trigonal Te (space group P3121), interstitial O, in the growth that favours it most, with chemical potentials relative to the elements of -1.68 eV for O
functional: r2SCAN+rVV10 with HSE06 band edges
remark: an unsure finite-size correction; a lower state may be missing; the defect may not keep this charge in a larger cell; not checked against measurements
formation energy E_f of the defect with charge -1 for a Fermi level at the top of the valence band: 2.27 eV

Al7BN8 (space group Cm), Cl on N's site, an ordered alloy, on the 2a site with 1 B + 3 Al neighbours at a mean 1.83 Å, in the growth that favours it most, with chemical potentials relative to the elements of -2.2 eV for Cl and -2.75 eV for N
functional: r2SCAN with HSE06 band edges
remark: a lower state may be missing; the host itself is unstable; the chemical potentials are unsure; not checked against measurements
formation energy E_f of the defect with charge +2 for a Fermi level at the top of the valence band: -2.96 eV
formation energy with the Fermi level at midgap: 2.12 eV

rhombohedral Sb2Te3 (space group R-3m), Ge on Te's site, on the 6c site with 3 Sb neighbours at a mean 3.00 Å, in the growth that favours it most, with chemical potentials relative to the elements of 0 eV for Ge and -0.22 eV for Te
functional: r2SCAN+rVV10 with HSE06 band edges + a hydrogenic model with r2SCAN's band mass
remark: an unsure finite-size correction; not checked against measurements
formation energy E_f of the defect with charge 0 for a Fermi level at the top of the valence band: 1.12 eV
formation energy E_f of the defect with charge -1 for a Fermi level at the top of the valence band: 1.12 eV

Dy2O3 (space group Ia-3), tungsten-for-dysprosium substitution (W_Dy), at the 8a Wyckoff position, CN = 6 (O), d_avg = 2.28 Å, growth conditions most favourable for incorporation, Δμ(W) = 0 eV, Δμ(Dy) = -4.06 eV, zero = pure element
functional: r2SCAN with HSE06 band edges
remark: the guest's 4f shell is frozen; not checked against measurements
formation energy E_f of the defect with charge +3 for a Fermi level at the top of the valence band: -8.13 eV
formation energy E_f of the defect with charge +2 for a Fermi level at the top of the valence band: -5.39 eV
formation energy E_f of the defect with charge +1 for a Fermi level at the top of the valence band: -1.86 eV
formation energy E_f of the defect with charge 0 for a Fermi level at the top of the valence band: 2.16 eV
formation energy E_f of the defect with charge -1 for a Fermi level at the top of the valence band: 7.59 eV
formation energy with the Fermi level at midgap: 0.05 eV

Cu2O (space group Pn-3m), Pt on Cu's site, with the pure elements as reservoirs
functional: HSE06
remark: not converged with the cell's size; a hybrid suits this metal reservoir poorly; not checked against measurements
formation energy E_f of the defect with charge +1 for a Fermi level at the top of the valence band: 0.90 eV

ZnInGaO4 (space group R3m), Nb on Ga's site, in the growth that favours it most, with chemical potentials relative to the elements of -2.75 eV for Nb and -0.8 eV for Ga
functional: r2SCAN with HSE06 band edges
remark: not checked against measurements
formation energy E_f of the defect with charge +2 for a Fermi level at the top of the valence band: -4.34 eV
formation energy with the Fermi level at midgap: -1.31 eV

2H-AlN, silver interstitial (Ag_i), growth conditions chosen to minimise the dopant's formation energy, Ag chemical potential 0 eV referenced to the element
functional: r2SCAN with HSE06 band edges
remark: a lower state may be missing; an unsure finite-size correction; not checked against measurements
formation energy E_f of the defect with charge +2 for a Fermi level at the top of the valence band: 4.33 eV

3C-SiC, magnesium-for-carbon substitution (Mg_C), at the chemical-potential limit giving the lowest formation energy, Δμ(Mg) = -0.31 eV, Δμ(C) = -0.59 eV (elemental references)
functional: r2SCAN with HSE06 band edges
remark: not converged with the cell's size; an unsure finite-size correction; not checked against measurements
formation energy E_f of the defect with charge +4 for a Fermi level at the top of the valence band: 3.53 eV
formation energy E_f of the defect with charge +3 for a Fermi level at the top of the valence band: 4.28 eV

polar orthorhombic ZrO2, molybdenum-for-zirconium substitution (Mo_Zr), at the chemical-potential limit giving the lowest formation energy, Δμ(Mo) = 0 eV, Δμ(Zr) = -4.85 eV (elemental references)
functional: r2SCAN with HSE06 band edges
remark: not checked against measurements
formation energy E_f of the defect with charge +2 for a Fermi level at the top of the valence band: -4.40 eV
formation energy E_f of the defect with charge +1 for a Fermi level at the top of the valence band: -1.92 eV
formation energy E_f of the defect with charge 0 for a Fermi level at the top of the valence band: 0.82 eV
formation energy E_f of the defect with charge -1 for a Fermi level at the top of the valence band: 4.76 eV
formation energy E_f of the defect with charge -2 for a Fermi level at the top of the valence band: 9.71 eV
formation energy E_f of the defect with charge -3 for a Fermi level at the top of the valence band: 14.73 eV

anatase (TiO2), platinum-for-titanium substitution (Pt_Ti), at the chemical-potential limit giving the lowest formation energy, Δμ(Pt) = 0 eV, Δμ(Ti) = -7.8 eV (elemental references)
functional: r2SCAN with HSE06 band edges
remark: not converged with the cell's size; not checked against measurements
formation energy E_f of the defect with charge +4 for a Fermi level at the top of the valence band: -2.10 eV

diamond (C), boron interstitial (B_i), μ_i = μ_i(pure element) for every species
functional: HSE06
remark: a lower state may be missing; not checked against measurements
formation energy E_f of the defect with charge +1 for a Fermi level at the top of the valence band: 9.50 eV

zinc-blende Ge0.5Si0.5 (space group F-43m), iron interstitial (Fe_i), growth conditions chosen to minimise the dopant's formation energy, Fe chemical potential -0.84 eV referenced to the element
functional: r2SCAN with HSE06 band edges
remark: a lower state may be missing; not checked against measurements
formation energy E_f of the defect with charge +1 for a Fermi level at the top of the valence band: 2.39 eV
formation energy E_f of the defect with charge 0 for a Fermi level at the top of the valence band: 2.72 eV
formation energy with the Fermi level at midgap: 2.72 eV

Zn2SnO4 (space group P4122), lead-for-tin substitution (Pb_Sn), at the chemical-potential limit giving the lowest formation energy, Δμ(Pb) = -1.48 eV, Δμ(Sn) = -3.41 eV (elemental references)
functional: r2SCAN with HSE06 band edges
remark: not checked against measurements
formation energy E_f of the defect with charge 0 for a Fermi level at the top of the valence band: 0.90 eV
formation energy E_f of the defect with charge -2 for a Fermi level at the top of the valence band: 8.06 eV
formation energy with the Fermi level at midgap: 0.90 eV

B-Ta2O5 (space group C2/c), interstitial Zn, in the growth that favours it most, with chemical potentials relative to the elements of 0 eV for Zn
functional: r2SCAN with HSE06 band edges
remark: a lower state may be missing; not checked against measurements
formation energy E_f of the defect with charge +2 for a Fermi level at the top of the valence band: -6.38 eV
formation energy with the Fermi level at midgap: -1.64 eV

tungstenite (WS2) (space group P63/mmc), magnesium-for-tungsten substitution (Mg_W), at the chemical-potential limit giving the lowest formation energy, Δμ(Mg) = -3.38 eV, Δμ(W) = -2.71 eV (elemental references)
functional: r2SCAN+rVV10 with HSE06 band edges
remark: the defect may not keep this charge in a larger cell; not checked against measurements
formation energy E_f of the defect with charge +1 for a Fermi level at the top of the valence band: 4.13 eV

2H-MoS2 (space group P63/mmc), iridium-for-molybdenum substitution (Ir_Mo), at the chemical-potential limit giving the lowest formation energy, Δμ(Ir) = -0.39 eV, Δμ(Mo) = -1.77 eV (elemental references)
functional: r2SCAN+rVV10 with HSE06 band edges
remark: the defect may not keep this charge in a larger cell; not checked against measurements
formation energy E_f of the defect with charge +3 for a Fermi level at the top of the valence band: 3.18 eV
formation energy E_f of the defect with charge +2 for a Fermi level at the top of the valence band: 2.79 eV

HfZrO4 (space group Cmmm), H on O's site, on the 4g site with 1 Hf + 2 Zr neighbours at a mean 2.10 Å, in the growth that favours it most, with chemical potentials relative to the elements of -0.71 eV for H and -5.38 eV for O
functional: r2SCAN with HSE06 band edges + a polaron self-interaction correction
remark: the host itself is unstable; the chemical potentials are unsure; not checked against measurements
formation energy E_f of the defect with charge 0 for a Fermi level at the top of the valence band: 1.33 eV

wurtzite ZnO (space group P63mc), Sb on Zn's site, in the growth that favours it most, with chemical potentials relative to the elements of 0 eV for Sb and -0.92 eV for Zn
functional: r2SCAN with HSE06 band edges
remark: an unsure finite-size correction; not checked against measurements
formation energy E_f of the defect with charge +3 for a Fermi level at the top of the valence band: -2.98 eV

alpha-TeO2, lithium interstitial (Li_i), growth conditions chosen to minimise the dopant's formation energy, Li chemical potential -2.97 eV referenced to the element
functional: r2SCAN with HSE06 band edges
remark: a lower state may be missing; not checked against measurements
formation energy E_f of the defect with charge +1 for a Fermi level at the top of the valence band: -1.21 eV
formation energy with the Fermi level at midgap: 0.88 eV

HfO2 (space group Pca21), Cr on Hf's site, with the pure elements as reservoirs
functional: HSE06
remark: a hybrid suits this metal reservoir poorly; not checked against measurements
formation energy E_f of the defect with charge -2 for a Fermi level at the top of the valence band: 12.23 eV

wurtzite InN (space group P63mc), Cl on N's site, with chemical potentials relative to the elements of -1.95 eV for Cl and -0.2 eV for N
functional: r2SCAN with HSE06 band edges + a hydrogenic model with r2SCAN's band mass
remark: an unsure finite-size correction; not converged with the cell's size; not checked against measurements
formation energy E_f of the defect with charge +1 for a Fermi level at the top of the valence band: -0.66 eV
formation energy E_f of the defect with charge 0 for a Fermi level at the top of the valence band: 0.01 eV

wurtzite GaN (space group P63mc), interstitial Mo, in the growth that favours it most, with chemical potentials relative to the elements of -0.16 eV for Mo
functional: r2SCAN with HSE06 band edges
remark: a lower state may be missing; an unsure finite-size correction; not checked against measurements
formation energy E_f of the defect with charge +5 for a Fermi level at the top of the valence band: 2.04 eV
formation energy E_f of the defect with charge +4 for a Fermi level at the top of the valence band: 2.00 eV
formation energy E_f of the defect with charge +3 for a Fermi level at the top of the valence band: 2.71 eV

h-BN, silver-for-boron substitution (Ag_B), at the chemical-potential limit giving the lowest formation energy, Δμ(Ag) = 0 eV, Δμ(B) = -1.77 eV (elemental references)
functional: r2SCAN+rVV10 with HSE06 band edges
remark: not converged with the cell's size; an unsure finite-size correction; not checked against measurements
formation energy E_f of the defect with charge -3 for a Fermi level at the top of the valence band: 20.86 eV

alpha-Si3N4, bromine-for-nitrogen substitution (Br_N), Wyckoff 6c, CN = 3 (Si), d_avg = 1.73 Å, μ_i = μ_i(elemental phase)
functional: HSE06
remark: not checked against measurements
formation energy E_f of the defect with charge -3 for a Fermi level at the top of the valence band: 20.90 eV
formation energy E_f of the defect with charge -4 for a Fermi level at the top of the valence band: 26.90 eV

alpha-AlF3 (space group R-3c), interstitial Ti, with the pure elements as reservoirs
functional: HSE06
remark: a lower state may be missing; the guest may have taken a host atom's site; a hybrid suits this metal reservoir poorly; not checked against measurements
formation energy E_f of the defect with charge +4 for a Fermi level at the top of the valence band: -15.64 eV

zinc-blende AlP (space group F-43m), silicon interstitial (Si_i), μ_i = μ_i(pure element) for every species
functional: HSE06
remark: a lower state may be missing; the guest may have taken a host atom's site; not checked against measurements
formation energy E_f of the defect with charge +4 for a Fermi level at the top of the valence band: 0.44 eV

zinc-blende AlAs (space group F-43m), Pb on Al's site, in the growth that favours it most, with chemical potentials relative to the elements of -0.18 eV for Pb and -1.24 eV for Al
functional: r2SCAN with HSE06 band edges
remark: not checked against measurements
formation energy E_f of the defect with charge +1 for a Fermi level at the top of the valence band: -0.20 eV
formation energy E_f of the defect with charge -1 for a Fermi level at the top of the valence band: 3.34 eV
formation energy with the Fermi level at midgap: 0.85 eV

alpha-quartz SiO2 (space group P3221), sulfur-for-oxygen substitution (S_O), at the chemical-potential limit giving the lowest formation energy, Δμ(S) = -1.14 eV, Δμ(O) = -4.53 eV (elemental references)
functional: r2SCAN with HSE06 band edges
remark: not checked against measurements
formation energy E_f of the defect with charge +1 for a Fermi level at the top of the valence band: -0.86 eV
formation energy E_f of the defect with charge 0 for a Fermi level at the top of the valence band: 0.81 eV
formation energy E_f of the defect with charge -1 for a Fermi level at the top of the valence band: 9.00 eV
formation energy E_f of the defect with charge -2 for a Fermi level at the top of the valence band: 16.17 eV
formation energy with the Fermi level at midgap: 0.81 eV

zinc-blende InP, lithium interstitial (Li_i), growth conditions chosen to minimise the dopant's formation energy, Li chemical potential -0.93 eV referenced to the element
functional: r2SCAN+rVV10 with HSE06 band edges + a hydrogenic model with r2SCAN's band mass
remark: a lower state may be missing; not checked against measurements
formation energy E_f of the defect with charge 0 for a Fermi level at the top of the valence band: 0.70 eV

WO3 (space group P21/c), potassium interstitial (K_i), growth conditions chosen to minimise the dopant's formation energy, K chemical potential -3.17 eV referenced to the element
functional: r2SCAN with HSE06 band edges
remark: a lower state may be missing; not checked against measurements
formation energy E_f of the defect with charge +1 for a Fermi level at the top of the valence band: -1.61 eV
formation energy with the Fermi level at midgap: -0.06 eV

cubic Y2O3, arsenic interstitial (As_i), growth conditions chosen to minimise the dopant's formation energy, As chemical potential 0 eV referenced to the element
functional: r2SCAN with HSE06 band edges
remark: a lower state may be missing; an unsure finite-size correction; not checked against measurements
formation energy E_f of the defect with charge +5 for a Fermi level at the top of the valence band: -5.50 eV
formation energy E_f of the defect with charge +4 for a Fermi level at the top of the valence band: -4.32 eV
formation energy E_f of the defect with charge +3 for a Fermi level at the top of the valence band: -3.96 eV

ferroelectric LiNbO3 (space group R3c), Sn on Nb's site, in the growth that favours it most, with chemical potentials relative to the elements of -3.41 eV for Sn and -7.72 eV for Nb
functional: r2SCAN with HSE06 band edges + a polaron self-interaction correction
remark: not checked against measurements
formation energy E_f of the defect with charge 0 for a Fermi level at the top of the valence band: 2.01 eV